formula & space group & system & functional & remark & result \\
\hline
hydroxylated monoclinic HfO2(-111), with 2.3 terminal OH and 2.3 bridging OH per nm² & - & C atom (in C12H15HfO; bonded to 3 H and C; one of 2 alike) of the adsorbed product of the step O-Hf(MeCp)2(OMe)* + H2O → O-Hf(MeCp)2(OH)* + MeOH (earlier: Hf(MeCp)2Me(OMe) binds at O-H and loses Me as CH4), coverage 0.76 per nm² & PBEsol ΔSCF on r²SCAN+rVV10 geometries & not checked against measurements; the product may have lower forms & core-level C 1s binding-energy shift (relative to C bonded to 3 H and C in gaseous Hf(MeCp)2Me(OMe)) -0.23 eV \\
NiSi$_2$ (nickel disilicide) & #225 & indium diffusion via vacancies, substitutional on the Si site, paired with V_Si & RPBE on r²SCAN geometries & not checked against measurements; an upper bound; activation energies built on it missed their lab check & E$_m$ (3D) 1.21 eV; maximum saddle-point energy of the dopant-moving jumps, with the lowest dopant–vacancy pair as zero 0.41 eV \\
near-interfacial O atom occupying one C site in a stack of SiO$_2$ on the polar planes of 4H-SiC & - & 4H-SiC(000$\bar{1}$) C face against SiO$_2$, interface 2, 3.6 Å into the 4H-SiC, 4 Si nearest neighbours & r²SCAN & one site in one model; shallow levels aren't counted & favored charge state with the Fermi energy at the 4H-SiC VBM 2 e; q at E$_F$ = E$_{CBM}$ (4H-SiC) 0.00 e \\
Al-Sb bond breaking by H3PO4(aq) in AlSb modeled as an AlCl2(H2O)-SbH2 cluster & - & 3 further explicit waters, etchant at 1 mol/L, a path on which the metal first binds the new group & r²SCAN-D4/SMD//B3LYP-D4 & this method missed its lab check; the metal has fewer neighbors than in many solids, so may react far more easily than its film; the metal may hold too few waters; ωB97M-V's barriers on metals are below measured ones & Gibbs free energy barrier at 25 °C (largest rise from the reactants or any preceding minimum) 34.8 kJ mol⁻¹; log10 of the reaction rate per bond in 1/s from the Eyring equation at 25 °C with 1 M etchant 6.7 \\
Zn$_2$SnO$_4$ (P$_{4122}$) doped with 3.1×10^21 cm^-3 Ta on Sn sites (25% substitution) & - & without spin-orbit coupling, periodic arrangement of neutral dopant atoms, undoped bulk r2SCAN cell dimensions & r²SCAN & the same calculation in HSE06 missed its lab check; the Fermi level is uncertain & E$_F$ − E$_{VBM}$ 3.979 eV; increase in the optical gap ΔE$_g$,opt 1.972 eV \\
HfZrO$_4$ (hafnium zirconate) & #7 & gold-on-hafnium substitution, polar orthorhombic phase, Hf and Zr in alternate (001) planes, charge 0, spin 1/2, about C1 symmetry, nucleus: Zr with 7 O at 2.02 to 2.26 Å, 2.13 Å from the atom with the most spin & r²SCAN on HSE06 geometries & not checked against measurements & quadrupolar coupling constant of ⁹¹Zr -31.7 MHz \\
one Cl atom replacing one O atom in amorphous In-Ga-Zn oxide (In:Ga:Zn atomic ratio 4:2:3) & - & average over sites & HSE06 (relaxed in HSE06) & a learned potential made the glass; not checked against measurements; a lower hop is often missed; one hop doesn't show how mobile it is & lowest energy barrier for one Cl jump between sites at charge state +1 1.55 eV \\
α-gallium mononitride & - & platinum-on-gallium substitution, charge +1, spin 1, about Cs symmetry, nucleus: Ga with 4 N at 1.93 to 1.96 Å, 3.18 Å from the atom with the most spin, mean of 2 alike & DD-PBE0 on HSE06 geometries & the ground state is unsure; the isotropic part lacks core polarization & Fermi contact term for ⁶⁹Ga -3.04 MHz; Ga-69 dipolar hyperfine constant A$_{dip}$ (A∥ = A$_{iso}$ + 2A_dip) -1.16 MHz \\